With PBE0-D3(BJ), we obtain for the gas-phase reaction Se(tBu)2 → Se(tBu) + tBu a BDE at 298 K of 221.1 kJ/mol and an entropy of reaction, ΔS_rxn (T = 298 K, P = 1 bar) of 204 J/(mol K). Calculations on the gas-phase reaction Si(OH)(OMe)3 → Si(OMe)3 + OH with ωB97M(2)//PBE0-D3(BJ) (remark: not checked against measurements) yield a BDE at 298 K of 576.1 kJ/mol. Calculations on the gas-phase reaction Hf(NMe2)3(Me-amd) → Hf(NMe2)2(Me-amd) + NMe2 (Me-amd: N,N'-dimethylacetamidinato) with PBE0-D3(BJ) (remark: not checked against measurements) yield a BDE at 298 K of 368.7 kJ/mol and an entropy of reaction, ΔS_rxn (T = 298 K, P = 1 bar) of 203 J/(mol K). Calculations on the gas-phase reaction CoCl → Co + Cl with ωB97M-V//PBE0-D3(BJ) (remark: unsure, as CCSD(T) disagrees) yield a BDE at 298 K of 349.8 kJ/mol, a reaction Gibbs energy, ΔrG, at T = 298 K and p = 1 bar of 320 kJ/mol, a reaction Gibbs energy, ΔrG, at T = 500 K and p = 1 bar of 299 kJ/mol and a reaction Gibbs energy, ΔrG, at T = 700 K and p = 1 bar of 278 kJ/mol. With ωB97M-V//PBE0-D3(BJ), we obtain for the gas-phase reaction AuMe(NCMe) → AuMe + MeCN (NCMe: acetonitrile) (remark: this method missed its lab check) a BDE at 298 K of 105.8 kJ/mol, a reaction Gibbs energy, ΔrG, at T = 298 K and p = 1 bar of 66 kJ/mol, a reaction Gibbs energy, ΔrG, at T = 500 K and p = 1 bar of 36 kJ/mol and a reaction Gibbs energy, ΔrG, at T = 700 K and p = 1 bar of 7 kJ/mol. Calculations on the gas-phase reaction Si(OMe)3(OiPr) → Si(OMe)3 + OiPr with ωB97M-V//PBE0-D3(BJ) (remark: not checked against measurements) yield a BDE at 298 K of 531.6 kJ/mol, a reaction Gibbs energy, ΔrG, at T = 298 K and p = 1 bar of 474 kJ/mol, a reaction Gibbs energy, ΔrG, at T = 500 K and p = 1 bar of 432 kJ/mol and a reaction Gibbs energy, ΔrG, at T = 700 K and p = 1 bar of 391 kJ/mol. With ωB97M(2)//PBE0-D3(BJ), we obtain for the gas-phase reaction SeMe(NEt2) → SeMe + NEt2 (remark: not checked against measurements) a BDE at 298 K of 206.5 kJ/mol. Calculations on the gas-phase reaction GaMe2(tBu) → GaMe2 + tBu with CCSD(T)//PBE0-D3(BJ) (remark: not checked against measurements) yield a BDE at 298 K of 278.1 kJ/mol. Calculations on the gas-phase reaction VO(NMe2)3 → VO(NMe2)2 + NMe2 with PBE0-D3(BJ) (remark: not checked against measurements) yield a BDE at 298 K of 263.8 kJ/mol and an entropy of reaction, ΔS_rxn (T = 298 K, P = 1 bar) of 196 J/(mol K). Calculations on the gas-phase reaction SnCl2(NMe3) → SnCl2 + NMe3 with ωB97M(2)//PBE0-D3(BJ) (remark: not checked against measurements) yield a BDE at 298 K of 114.3 kJ/mol. With r2SCAN-D4//PBE0-D3(BJ), we obtain for the gas-phase reaction Pt(PMe3)4 → Pt(PMe3)3 + PMe3 (remark: not checked against measurements) a BDE at 298 K of 103.0 kJ/mol. With ωB97M-V//PBE0-D3(BJ), we obtain for the gas-phase reaction Sn(NH2)3(NMe2) → Sn(NH2)3 + NMe2 (remark: not checked against measurements) a BDE at 298 K of 245.3 kJ/mol, a reaction Gibbs energy, ΔrG, at T = 298 K and p = 1 bar of 190 kJ/mol, a reaction Gibbs energy, ΔrG, at T = 500 K and p = 1 bar of 151 kJ/mol and a reaction Gibbs energy, ΔrG, at T = 700 K and p = 1 bar of 114 kJ/mol. With PBE0-D3(BJ), we obtain for the gas-phase reaction InCl2(OtBu) → InCl2 + OtBu (remark: not checked against measurements) a BDE at 298 K of 275.9 kJ/mol and an entropy of reaction, ΔS_rxn (T = 298 K, P = 1 bar) of 184 J/(mol K). With r2SCAN-D4//PBE0-D3(BJ), we obtain for the gas-phase reaction ZrCl4(NH3) → ZrCl4 + NH3 (remark: not checked against measurements) a BDE at 298 K of 89.6 kJ/mol. Calculations on the gas-phase reaction Nb(SiH3)F4 → NbF4 + SiH3 with ωB97M(2)//PBE0-D3(BJ) (remark: not checked against measurements) yield a BDE at 298 K of 177.4 kJ/mol. With r2SCAN-D4//PBE0-D3(BJ), we obtain for the gas-phase reaction PCl2(NCO) → PCl2 + NCO (remark: not checked against measurements) a BDE at 298 K of 332.7 kJ/mol. With PBE0-D3(BJ), we obtain for the gas-phase reaction ZnCl2(PMe3) → ZnCl2 + PMe3 (remark: not checked against measurements) a BDE at 298 K of 104.9 kJ/mol and an entropy of reaction, ΔS_rxn (T = 298 K, P = 1 bar) of 121 J/(mol K). Calculations on the gas-phase reaction Ta(tBu)Cl4 → TaCl4 + tBu with PBE0-D3(BJ) yield a BDE at 298 K of 165.7 kJ/mol and an entropy of reaction, ΔS_rxn (T = 298 K, P = 1 bar) of 194 J/(mol K). Calculations on the gas-phase reaction GeMe3(OMe) → GeMe2(OMe) + Me with ωB97M(2)//PBE0-D3(BJ) yield a BDE at 298 K of 340.9 kJ/mol. With PBE0-D3(BJ), we obtain for the gas-phase reaction Ir(allyl)(CO)2 → Ir(CO)2 + allyl (remark: not checked against measurements; spin-orbit coupling is treated only roughly) a BDE at 298 K of 333.3 kJ/mol and an entropy of reaction, ΔS_rxn (T = 298 K, P = 1 bar) of 175 J/(mol K). Calculations on the gas-phase reaction AsH2(SiMe3) → AsH2 + SiMe3 with ωB97M(2)//PBE0-D3(BJ) yield a BDE at 298 K of 294.4 kJ/mol. With ωB97M-V//PBE0-D3(BJ), we obtain for the gas-phase reaction TiCl4(NH2Me) → TiCl4 + MeNH2 (remark: not checked against measurements) a BDE at 298 K of 79.0 kJ/mol, a reaction Gibbs energy, ΔrG, at T = 298 K and p = 1 bar of 33 kJ/mol, a reaction Gibbs energy, ΔrG, at T = 500 K and p = 1 bar of 1 kJ/mol and a reaction Gibbs energy, ΔrG, at T = 700 K and p = 1 bar of -30 kJ/mol. Calculations on the gas-phase reaction ZnCl(OiPr) → ZnCl + OiPr with ωB97M(2)//PBE0-D3(BJ) (remark: not checked against measurements) yield a BDE at 298 K of 360.0 kJ/mol. Calculations on the gas-phase reaction SnF3Cl → SnF2Cl + F with ωB97M(2)//PBE0-D3(BJ) yield a BDE at 298 K of 451.4 kJ/mol.